Compound & Case & Theory & Remark & Result \\
\hline
wurtzite Al$_{0.67}$Sc$_{0.33}$N doped with 8.33% Lu on the cation sites & stress-free, Al$_{28}$Sc$_{16}$Lu$_{4}$N$_{48}$ SQS supercell, one configuration, monodomain & r2SCAN+rVV10 & - & clamped-ion piezoelectric constant e33 -0.49 C/m²; e33, ionic part 3.14 C/m²; unrelaxed-ion elastic constant C33 347 GPa \\
wurtzite Al$_{0.67}$Sc$_{0.33}$N co-doped with Zn (2.08% of cation sites) and Hf (2.08% of cation sites) & stress-free, Al$_{30}$Sc$_{16}$HfZnN$_{48}$ SQS supercell, one configuration, monodomain & r2SCAN+rVV10 & - & clamped-ion piezoelectric constant e33 -0.52 C/m²; e33, ionic part 3.15 C/m²; unrelaxed-ion elastic constant C33 359 GPa \\
Ti-doped wurtzite Al$_{0.75}$Sc$_{0.25}$N with Ti on 18.8% of cation sites and charge-compensating vacancies on 6.25% of cation sites & stress-free, Al$_{24}$Sc$_{12}$Ti$_{9}$N$_{48}$ SQS supercell, one configuration, monodomain & r2SCAN+rVV10 & - & clamped-ion piezoelectric constant e33 -0.32 C/m²; e33, ionic part 3.86 C/m²; unrelaxed-ion elastic constant C33 346 GPa \\
wurtzite Al$_{0.75}$Sc$_{0.25}$N with Ca on 6.25% of the cation sites and compensating vacancies on 2.08% of the N sites & stress-free, Al$_{33}$Sc$_{12}$Ca$_{3}$N$_{47}$ SQS supercell, one configuration, monodomain & r2SCAN+rVV10 & - & clamped-ion piezoelectric constant e33 -0.37 C/m²; e33, ionic part 2.94 C/m²; unrelaxed-ion elastic constant C33 361 GPa \\
wurtzite AlN with In on 8.33% of the cation sites & (0001) film at -1% biaxial strain, one quasi-random Al44In4N48 cell, single domain & r2SCAN+rVV10 & - & clamped-ion piezoelectric constant e33 -0.53 C/m²; e33, ionic part 1.80 C/m²; unrelaxed-ion elastic constant C33 482 GPa \\
Nd-substituted polar orthorhombic HfO$_{2}$ with Nd on 6.25% of cation sites and 1.56% of the O sites vacant to compensate it & biaxially strained (-2%) (111) film, one Hf$_{30}$Nd$_{2}$O$_{63}$ special quasi-random supercell, monodomain state, direction 1 the long axis and direction 3 the polar axis, with P measured from fluorite & r2SCAN+rVV10 & - & clamped-ion piezoelectric constant e33 0.59 C/m²; e33, ionic part -2.17 C/m²; unrelaxed-ion elastic constant C33 467 GPa \\
wurtzite ZnS doped with 8.33% Mg on the cation sites & stress-free, Zn$_{44}$Mg$_{4}$S$_{48}$ SQS supercell, one configuration, monodomain & r2SCAN+rVV10 & - & clamped-ion piezoelectric constant e33 -0.69 C/m²; e33, ionic part 0.95 C/m²; unrelaxed-ion elastic constant C33 181 GPa \\
wurtzite AlN co-doped with Zn (16.7% of cation sites) and Zr (16.7% of cation sites) & (0001) thin film under +1% biaxial strain, one quasirandom Al$_{32}$Zn$_{8}$Zr$_{8}$N$_{48}$ supercell, monodomain state & r2SCAN+rVV10 & - & clamped-ion piezoelectric constant e33 -0.56 C/m²; e33, ionic part 2.93 C/m²; unrelaxed-ion elastic constant C33 393 GPa \\
wurtzite Al$_{0.75}$Sc$_{0.25}$N doped with O (6.25% of anion sites), charge-compensated by cation vacancies (2.08% of cation sites) & (0001) thin film under +3% biaxial strain, one quasirandom Al$_{35}$Sc$_{12}$N$_{45}$O$_{3}$ supercell, monodomain state & r2SCAN+rVV10 & - & clamped-ion piezoelectric constant e33 -0.29 C/m²; e33, ionic part 3.19 C/m²; unrelaxed-ion elastic constant C33 346 GPa \\
wurtzite AlN co-doped with Zn (16.7% of cation sites) and Si (16.7% of cation sites) & (0001) thin film under +3% biaxial strain, one quasirandom Al$_{32}$Zn$_{8}$Si$_{8}$N$_{48}$ supercell, monodomain state & r2SCAN+rVV10 & - & clamped-ion piezoelectric constant e33 -0.41 C/m²; e33, ionic part 2.17 C/m²; unrelaxed-ion elastic constant C33 437 GPa \\
polar orthorhombic (Pca21) HfO$_{2}$ with Al on 6.25% of the cation sites and Nb on 6.25% of the cation sites & biaxially strained (0%) (001) film, one Hf$_{28}$Al$_{2}$Nb$_{2}$O$_{64}$ special quasi-random supercell, monodomain state, direction 1 the long axis and direction 3 the polar axis, with P measured from fluorite & r2SCAN+rVV10 & - & clamped-ion piezoelectric constant e33 0.59 C/m²; e33, ionic part -2.10 C/m²; unrelaxed-ion elastic constant C33 460 GPa \\
Hf$_{0.5}$Zr$_{0.5}$O$_{2}$ (Pca2₁) doped with Ti at 25% of the cation sublattice & 0 GPa, Hf$_{12}$Zr$_{12}$Ti$_{8}$O$_{64}$ quasirandom supercell, single configuration, single domain, 1-axis on the long axis, 3-axis on the polarization vector as defined from cubic fluorite & r2SCAN+rVV10 & - & clamped-ion piezoelectric constant e33 0.68 C/m²; e33, ionic part -3.33 C/m²; unrelaxed-ion elastic constant C33 446 GPa \\
wurtzite AlN with Mg on 16.7% of the cation sites and Zr on 16.7% of the cation sites & (0001) film at -1% biaxial strain, one quasi-random Al32Mg8Zr8N48 cell, single domain & r2SCAN+rVV10 & - & clamped-ion piezoelectric constant e33 -0.54 C/m²; e33, ionic part 2.61 C/m²; unrelaxed-ion elastic constant C33 404 GPa \\
HfO$_{2}$ in the polar orthorhombic phase (space group Pca2_1, No. 29) with uncompensated V_O on 3.12% of O sites & (001) layer strained +2% along both in-plane axes, Hf$_{32}$O$_{62}$ cell, single ferroelectric domain, long axis labeled 1, polarized along axis 3 relative to the fluorite structure & r2SCAN+rVV10 & - & clamped-ion piezoelectric constant e33 0.58 C/m²; e33, ionic part -2.81 C/m²; unrelaxed-ion elastic constant C33 419 GPa \\
Pca2_1 HfO$_{2}$:(La,Sc) with 3.12% La and 3.12% Sc on the cation sublattice and 1.56% charge-compensating V_O on the O sublattice & 0 GPa, Hf$_{30}$LaScO$_{63}$ quasirandom supercell, single configuration, single domain, 1-axis on the long axis, 3-axis on the polarization vector as defined from cubic fluorite & r2SCAN+rVV10 & - & clamped-ion piezoelectric constant e33 0.58 C/m²; e33, ionic part -2.01 C/m²; unrelaxed-ion elastic constant C33 440 GPa \\
polar Pca2₁ phase of HfO$_{2}$ with 3.12 cat.% V and N on 1.56% of anion sites & 0 GPa, Hf$_{31}$VO$_{63}$N quasirandom supercell, single configuration, single domain, 1-axis on the long axis, 3-axis on the polarization vector as defined from cubic fluorite & r2SCAN+rVV10 & - & clamped-ion piezoelectric constant e33 0.64 C/m²; e33, ionic part -2.29 C/m²; unrelaxed-ion elastic constant C33 455 GPa \\
wurtzite GaN doped with 33.3% Gd on the cation sites & stress-free, Ga$_{32}$Gd$_{16}$N$_{48}$ SQS supercell, one configuration, monodomain & r2SCAN+rVV10 & - & clamped-ion piezoelectric constant e33 -0.87 C/m²; e33, ionic part 2.46 C/m²; unrelaxed-ion elastic constant C33 335 GPa \\
HfO$_{2}$ in the polar orthorhombic Pca2_1 structure with W replacing 6.25% of the cations and 3.12% of the cation sites left empty for charge compensation & 0 GPa, Hf$_{29}$W$_{2}$O$_{64}$ quasirandom supercell, single configuration, single domain, 1-axis on the long axis, 3-axis on the polarization vector as defined from cubic fluorite & r2SCAN+rVV10 & - & clamped-ion piezoelectric constant e33 0.58 C/m²; e33, ionic part -2.16 C/m²; unrelaxed-ion elastic constant C33 449 GPa \\
Ti-doped wurtzite Al$_{0.75}$Sc$_{0.25}$N with Ti on 12.5% of cation sites and charge-compensating vacancies on 4.17% of cation sites & stress-free, Al$_{28}$Sc$_{12}$Ti$_{6}$N$_{48}$ SQS supercell, one configuration, monodomain & r2SCAN+rVV10 & functionals disagree widely & clamped-ion piezoelectric constant e33 -0.35 C/m²; e33, ionic part 4.12 C/m² \\
Ca-substituted polar orthorhombic HfO$_{2}$ with Ca on 6.25% of cation sites and 3.12% of the O sites vacant to compensate it & biaxially strained (0%) (111) film, one Hf$_{30}$Ca$_{2}$O$_{62}$ special quasi-random supercell, monodomain state, direction 1 the long axis and direction 3 the polar axis, with P measured from fluorite & r2SCAN+rVV10 & - & clamped-ion piezoelectric constant e33 0.53 C/m²; e33, ionic part -1.68 C/m²; unrelaxed-ion elastic constant C33 432 GPa \\
polar orthorhombic (Pca21) ZrO2 with Er on 6.25% of the cation sites and compensating vacancies on 1.56% of the O sites & stress-free, one quasi-random Zr30Er2O63 cell, single domain, axis 1 the long one and 3 along the polarization as counted from fluorite & r2SCAN+rVV10 & - & clamped-ion piezoelectric constant e33 0.61 C/m²; e33, ionic part -2.11 C/m²; unrelaxed-ion elastic constant C33 417 GPa \\
wurtzite AlN co-doped with B (12.5% of cation sites) and Gd (12.5% of cation sites) & stress-free, Al$_{36}$B$_{6}$Gd$_{6}$N$_{48}$ SQS supercell, one configuration, monodomain & r2SCAN+rVV10 & - & clamped-ion piezoelectric constant e33 -0.55 C/m²; e33, ionic part 2.11 C/m²; unrelaxed-ion elastic constant C33 440 GPa \\
Ga-substituted polar orthorhombic ZrO$_{2}$ with Ga on 6.25% of cation sites and 1.56% of the O sites vacant to compensate it & biaxially strained (-1%) (001) film, one Zr$_{30}$Ga$_{2}$O$_{63}$ special quasi-random supercell, monodomain state, direction 1 the long axis and direction 3 the polar axis, with P measured from fluorite & r2SCAN+rVV10 & - & clamped-ion piezoelectric constant e33 0.61 C/m²; e33, ionic part -1.51 C/m²; unrelaxed-ion elastic constant C33 442 GPa \\
wurtzite AlN with Sc on 12.5% of the cation sites & stress-free, one quasi-random Al42Sc6N48 cell, single domain & r2SCAN+rVV10 & - & clamped-ion piezoelectric constant e33 -0.48 C/m²; e33, ionic part 2.32 C/m²; unrelaxed-ion elastic constant C33 428 GPa \\
wurtzite Al$_{0.67}$Sc$_{0.33}$N doped with 8.33% Ga on the cation sites & (0001) thin film under 0% biaxial strain, one quasirandom Al$_{28}$Sc$_{16}$Ga$_{4}$N$_{48}$ supercell, monodomain state & r2SCAN+rVV10 & - & clamped-ion piezoelectric constant e33 -0.55 C/m²; e33, ionic part 3.01 C/m²; unrelaxed-ion elastic constant C33 363 GPa \\
ZrO$_{2}$ in space group Pca2₁ (No. 29) & (101) film, equibiaxial strain +3%, single domain, long axis labelled 1, polarization axis labelled 3 with its sense taken from the fluorite parent & r2SCAN+rVV10 & functionals disagree widely & clamped-ion piezoelectric constant e33 0.61 C/m²; e33, ionic part -3.10 C/m² \\
polar orthorhombic (Pca21) Hf0.5Zr0.5O2 with Ba on 6.25% of the cation sites and compensating vacancies on 3.12% of the O sites & (001) film at +2% biaxial strain, one quasi-random Hf15Zr15Ba2O62 cell, single domain, axis 1 the long one and 3 along the polarization as counted from fluorite & r2SCAN+rVV10 & - & clamped-ion piezoelectric constant e33 0.52 C/m²; e33, ionic part -2.68 C/m²; unrelaxed-ion elastic constant C33 392 GPa \\
wurtzite AlN doped with 16.7% Sc on the cation sites & (0001) thin film under 0% biaxial strain, one quasirandom Al$_{40}$Sc$_{8}$N$_{48}$ supercell, monodomain state & r2SCAN+rVV10 & - & clamped-ion piezoelectric constant e33 -0.49 C/m²; e33, ionic part 2.48 C/m²; unrelaxed-ion elastic constant C33 414 GPa \\
wurtzite AlN with Mg on 16.7% of the cation sites and Ti on 16.7% of the cation sites & (0001) film at +3% biaxial strain, one quasi-random Al32Mg8Ti8N48 cell, single domain & r2SCAN+rVV10 & functionals disagree widely & clamped-ion piezoelectric constant e33 -0.35 C/m²; e33, ionic part 3.48 C/m² \\
wurtzite Ga$_{0.75}$Sc$_{0.25}$N doped with 16.7% Al on the cation sites & stress-free, Ga$_{28}$Sc$_{12}$Al$_{8}$N$_{48}$ SQS supercell, one configuration, monodomain & r2SCAN+rVV10 & - & clamped-ion piezoelectric constant e33 -0.81 C/m²; e33, ionic part 2.48 C/m²; unrelaxed-ion elastic constant C33 385 GPa \\
wurtzite Al0.67Sc0.33N with La on 16.7% of the cation sites & (0001) film at 0% biaxial strain, one quasi-random Al24Sc16La8N48 cell, single domain & r2SCAN+rVV10 & - & clamped-ion piezoelectric constant e33 -0.60 C/m²; e33, ionic part 2.69 C/m²; unrelaxed-ion elastic constant C33 325 GPa \\
Pca2_1 ZrO$_{2}$:(Al,Si) with 6.25% Al and 3.12% Si on the cation sublattice and 1.56% charge-compensating V_O on the O sublattice & 0 GPa, Zr$_{29}$Al$_{2}$SiO$_{63}$ quasirandom supercell, single configuration, single domain, 1-axis on the long axis, 3-axis on the polarization vector as defined from cubic fluorite & r2SCAN+rVV10 & the polar phase is strongly distorted & clamped-ion piezoelectric constant e33 0.47 C/m²; e33, ionic part -1.88 C/m²; unrelaxed-ion elastic constant C33 447 GPa \\